Calculated properties

At the HISS level, the (100) surface of LaRhNiP2 (P4/nmm) (6.1 Å slab) (remark: doubtful) shows a work function of 3.84 eV.

At the PBEsol level, the (110) surface of Ti4VGa5 (P4/mmm) (3.9 Å slab) shows a work function of 4.01 eV.

According to r2SCAN, the (010) surface of Zr8CN2 (C2/m) (11.5 Å slab) has a density of states within about 0.2 eV of the Fermi level of 0.776 states/eV per atom.

At the HSE06 level, a neutral Zn_Mg center (next to 8 Ba and 6 Mg) in ordered BaMg0.75Zn0.25 (P4/mmm) (32-site supercell) shows a density of states within about 0.4 eV of the Fermi level of 0.791 states/eV per atom.

At the PET-OMAD-S (machine-learned potential) level, MgZnPt3Si (R3m) shows a shear modulus (Hill average) of 55.29 GPa, a Young's modulus (Hill average) of 149.4 GPa, an energy of mixing from Mg2Pt3Si and Zn2Pt3Si in the R-3m structure of -15.84 meV/atom and a Poisson's ratio (Hill average) of 0.351.

According to PBEsol, a neutral V_I center (next to 3 Ge) in a sheet of SrGe2I6 (27-site supercell) has an electron affinity of 4.38 eV.

According to r2SCAN, a Mn_In center in InN (site fraction 1/18) has a substitution energy of 0.26 eV.

According to r2SCAN, Mn4Co2SiGe (P-4m2) (remark: doubtful) has a magnetic moment of 0.75 μB per atom.

According to PBEsol, a Cl_S center (site 3 of 4) in Hg2Zn3S4Se (Cm) (site fraction 1/20) has a calculated widest gap near the Fermi level of 0.628 eV and a calculated gap between filled and empty levels of 0.000 eV.

At the PBEsol level, a neutral Zn_In center (site 1 of 2) in ZnIn2SnO6 (R3) (40-atom cell, chemical potentials of the pure elements) shows a formation energy of 2.41 eV.

According to HISS, Cu13Zn3 (P-6m2) has a density of states within about 0.4 eV of the Fermi level of 0.197 states/eV per atom.

According to r2SCAN, Nb3Co (Pm-3n) has a lattice constant a of 5.056 Å.

At the PBEsol level, Ir3TeS (R3) shows a density of states within about 0.4 eV of the Fermi level of 0.718 states/eV per atom and an energy of mixing from Ir3Te2 and Ir3S2 in the R32 structure of 22.25 meV/atom.

At the PBEsol level, the (010) surface of Zn2SnSiN4 (Pmn21) (11.2 Å slab) shows an ionization energy of 5.36 eV.

According to PBEsol, TaNi (P4/nmm) has a formation energy of -0.26 eV per atom.

At the SOGGA11 level, YZn2Ga2 (Fmmm) shows a density of states within about 0.4 eV of the Fermi level of 0.309 states/eV per atom.

At the HSE06 level, Pt7Ga2Sn (I4/mmm) shows a density of states within about 0.2 eV of the Fermi level of 0.220 states/eV per atom.

According to PBEsol, Ti4Fe3Pd (P4/mmm) has a volume of 13.2 Å³ per atom.

According to LDA, a Bi_Zn center (site 1 of 2) in Zn3Ta2O8 (C2/c) (site fraction 1/6) has a net spin moment of the cell of 0.922 μB and a largest spin moment on one atom of 0.433 μB.

At the r2SCAN level, a neutral Zn_Ag center in AgZn4 (C2/m) (30-site supercell) shows a density of states within about 0.4 eV of the Fermi level of 0.287 states/eV per atom.

According to MEAM (force field), the (10-10) surface of MnNi5 (P-62m) (7.4 Å slab) has a surface energy of 1.87 J/m².

According to PBEsol, the (010) surface of CoSn4 (Ccce) (23.0 Å film) has a mean distance to the nearest neighbour of 2.646 Å, a distance between the film's outermost nuclei of 20.03 Å and a shortest distance between two atoms of 2.605 Å.

At the SG4 level, a Rh_Mo center (6-fold site) in Mo3B2 (P4/mbm) (site fraction 1/18) shows a density of states within about 0.4 eV of the Fermi level of 0.520 states/eV per atom.

At the r2SCAN level, YZrN2 (R-3m) shows a density of states within about 0.4 eV of the Fermi level of 0.218 states/eV per atom.

According to BLYP, the (110) surface of Si2C (I41/amd) (8.0 Å film) has a work function of 4.68 eV.

According to PBEsol, a Re_Mg center in alpha-Mg2C3 (x_Re = 12.5%) (remark: doubtful) has a net spin moment of the cell of 0.351 μB and a largest spin moment on one atom of 0.101 μB.

According to HLE16, an As_S center in SrCuSF (P4/nmm) (site fraction 1/8) (remark: doubtful) has a net spin moment of the cell of 0.348 μB and a largest spin moment on one atom of 0.082 μB.

According to GAM, Cd3Zn2Te5 (Cm) has an electron effective mass of 0.05 electron masses.

At the PBEsol+SOC level, PuBi (Fm-3m) (remark: not the ground state) shows a magnetic moment of 2.39 μB per atom.

At the HSE06 level, K4CdCl6 (R-3c) shows a calculated widest gap near the Fermi level of 5.464 eV and a calculated gap between filled and empty levels of 5.464 eV.

According to MS0, a Br_S center in YPd3S4 (Pm-3n) (site fraction 1/16) has a density of states within about 0.4 eV of the Fermi level of 0.288 states/eV per atom.

At the HSE06 level, Ag4Al3 (P1) shows a density of states within about 0.4 eV of the Fermi level of 0.262 states/eV per atom.